Calculated properties

Co2Tl3Br8 [P-1, #2]
functional: r2SCAN+U+rVV10
DOS at the Fermi level: 0.39 per eV per atom

V2MnTe4 [Fd-3m, #227]
functional: r2SCAN+rVV10
DOS at the Fermi level (SOC included): 0.87 per eV per atom

SnHgK2S4 [C2, #5]
functional: r2SCAN+rVV10
heat of formation: -0.89 eV per atom

C6H24F6N2O2Sn [C2/m, #12]
functional: r2SCAN+rVV10
n-type DOS effective mass: 1.1 m0
N_c at room temperature: 2.8e+19 cm⁻³
CB1–CB2 separation: 1.99 eV
hole effective mass: 28 m0
effective hole mass for density of states calculations: 16 m0
hole effective density of states (Nv) at room temperature: 1.7e+21 cm⁻³

PdFeV2 [P4/mmm, #123]
functional: DFT (r2SCAN)
largest sphere-integrated spin magnetic moment: 1.44 Bohr magnetons

ZnLuRbS3 [Cmcm, #63]
functional: r2SCAN with spin–orbit coupling
valence-band spin splitting: 0.00 meV
valence-band linear Rashba/Dresselhaus spin-splitting coefficient: 0.00 eV Å
spin-orbit-induced spin splitting in the conduction band: 0.00 meV
conduction-band spin-splitting coefficient α: 0.00 eV Å

PdHg2Rb2Cl8 [C2/m, #12]
functional: r2SCAN with spin–orbit coupling
r2SCAN band gap with spin-orbit coupling: 1.89 eV

V5Ti [P-1, #2]
functional: DFT (r2SCAN)
elastic modulus c11: 206 GPa
elastic modulus c12: 117 GPa
elastic modulus c13: 104 GPa
elastic modulus c22: 223 GPa
elastic modulus c23: 91.5 GPa
elastic modulus c33: 236 GPa